Ti$_{2}$GeO$_{6}$ (space group C2) by DFT (PBE) → ΔH$_{mix}$ relative to GeO$_{2}$ (P3121) and TiO$_{2}$ (P3121) -1.061 meV atom⁻¹